DFT results

MnCoZn2 (space group I4/mmm), (100) surface, 3.6 Å film by PBEsol => calculated band-gap energy 0.00 eV
ZnMgCdO₃ (space group #36) by r2SCAN (remark: doubtful: it includes the strain energy of another functional's geometry) => ΔHf -1.91 eV per atom
K₂CsBr₃ (space group #71), neutral Cs-on-K antisite defect (Cs_K), 30-atom cell by LDA => calculated largest energy gap near the Fermi level 4.207 eV, calculated energy gap between occupied and unoccupied states 4.207 eV
MgSr₄Ba₅ (space group #123), (101) facet, 12.9 Å film by BEEF-vdW (remark: doubtful: it includes the strain energy of another functional's geometry) => specific surface energy 0.43 J/m2
face-centered cubic Pt by PBEsol => electronic DOS in a window of about ±0.4 eV centered on the Fermi energy 1.527 states/eV per atom
Ga₃P₂As (space group #9), neutral Cu interstitial defect (Cuᵢ), 36-atom cell by HSE06 => calculated largest energy gap near the Fermi level 1.633 eV, calculated energy gap between occupied and unoccupied states 0.000 eV
Al₂MgSe₄ (space group #111), P substitutional on Se (P_Se), 1 in 16 by AM05 (remark: doubtful: it includes the strain energy of another functional's geometry) => substitution energy E_sub 2.05 eV
InZn₂Mg₅ (space group #69), Sn substitutional on In (Sn_In), 1 in 4 by PBEsol => electronic DOS in a window of about ±0.4 eV centered on the Fermi energy 0.386 states/eV per atom
AlAu₂Zr₃ (space group #227) by HSE06 => calculated energy gap between occupied and unoccupied states 0.000 eV
Al₂Co₂Ti (space group #160), (112̄0) facet, 5.5 Å film by r2SCAN (remark: doubtful: the cells may differ in a second way, such as a distortion that only some of them made, so their differences needn't come from the stated change) => magnetic moment per atom 0.26 μ_B/atom
BaSe₂S (space group #113), Ca substitutional on Ba (Ca_Ba), 1 in 8 by r2SCAN => a 7.160 Å, unit cell dimension c 4.321 Å, mean dopant–neighbour distance over the 12 closest atoms 3.399 Å, relative change in volume per atom -1.654 %
Ge₄Sn₃Si₃C₆ (space group #8) by HSE06 => electronic DOS in a window of about ±0.4 eV centered on the Fermi energy 0.042 states/eV per atom